DFT results

crystal & space group & system & method & ionization energy [eV] \\
\hline
Na3As-type Rb3As & P63/mmc & (0001) surface, 16.3 Å film & WC & 0.8 \\
cubic SnKCsCl6 & F-43m & (110) facet, 11.1 Å film & PBE & 7.2 \\
SrCl2 & - & film with its surfaces parallel to the (010) planes, about 13 Å thick, with F for the outermost Cl & PBEsol & 6.5 \\
monoclinic BaCO3 & C2/m & (100) facet, 6.7 Å film & PBEsol & 5.4 \\
tetragonal SnCdTl2Te4 & I-42m & (100) facet, 4.3 Å film & r2SCAN+rVV10 & 5.4 \\
YLuO3 & P3m1 & (11-20) surface, 7.2 Å film & PBEsol & 4.5 \\
M'-YTaO4 & P2/c & (010) surface, 16.6 Å film & PBE & 7.5 \\
β-Si3N4 & - & (0001) facet, 4.4 Å film & LDA & 6.0 \\